{"formula": "IrRhSi2", "sg": "P2_1/m", "case": "-1% biaxial strain in the (010) plane", "xc": "OFR2", "strain-induced change in total energy [meV/atom]": 2.720, "mean in-plane stress σ∥ (positive = tensile) [GPa]": -2.892}
{"formula": "wurtzite CdTe", "sg": "P63mc", "case": "+3.6% shear strain between [11-20] and [1-100]", "xc": "vdW-DF3-opt2", "strain-induced change in total energy [meV/atom]": 1.663, "shearing stress [GPa]": 0.418}
{"formula": "TiCo4Pt", "sg": "F-43m", "case": "-0.5% biaxial strain in the (111) plane", "xc": "EAM (force field)", "strain-induced change in total energy [meV/atom]": 0.673, "mean in-plane stress σ∥ (positive = tensile) [GPa]": -1.732}
{"formula": "TaMo2B2", "sg": "P4/mbm", "case": "+1.6% biaxial strain in the (001) plane", "xc": "HISS", "remark": "doubtful", "strain-induced change in total energy [meV/atom]": 12.94}
{"formula": "Sr2UCu2S5", "sg": "C2/m", "case": "+1% uniaxial strain along [001]", "xc": "MACE-MPA-0 (machine-learned potential)", "strain-induced change in total energy [meV/atom]": 0.437, "uniaxial stress (tension positive) [GPa]": 0.608}
{"formula": "W2Mo2Se3Te5", "sg": "P3m1", "case": "-4.5% biaxial strain in the (0001) plane", "xc": "rev-vdW-DF2", "remark": "doubtful: two programs disagree under rev-vdW-DF2", "strain-induced change in total energy [meV/atom]": 58.01}
{"formula": "Ag2ZnSiSSe3", "sg": "Cm", "case": "-1.2% biaxial strain in the (001) plane", "xc": "PBEsol", "strain-induced change in total energy [meV/atom]": 1.831, "mean in-plane stress σ∥ (positive = tensile) [GPa]": -1.016}
{"formula": "TiRuSi", "sg": "Pnma", "case": "-4.5% biaxial strain in the (001) plane, other dimensions held", "xc": "HSE06", "strain-induced change in total energy [meV/atom]": 85.41, "mean in-plane stress σ∥ (positive = tensile) [GPa]": -23.74}